Within r2SCAN+rVV10, Sn on the Ge site in MnLaGe in P4/nmm, No. 129 (1 in 8) (remark: doubtful: it includes the strain energy of another functional's geometry) is found to have a substitution energy E$_{sub}$ of 0.30 eV.
SnAg$_{8}$Sc$_{10}$Si in I4/mmm, No. 139 was studied in PET-MAD-S 1.6 (machine-learned potential), where its formation enthalpy equals -0.32 eV per atom.